crystal & case & theory & remark & ground-state q$_{Bader}$(Ru) [e] & Ru Bader charge (core-hole state, incl. hole charge) [e] \\
\hline
adsorbate-free Ru(0001) & surface Ru atom (bonded to 9 Ru, and to N and Zr of the adsorbate; 0.1 Å above the adsorbate-free surface's top heavy atom) beside intact adsorbed ZrCp(NMe2)3, coverage 0.99 × 10¹⁴ cm⁻² & r2SCAN on r2SCAN+rVV10 geometries & partly dissociated, with a bond stretched by over 18% & -0.01 & -0.28 \\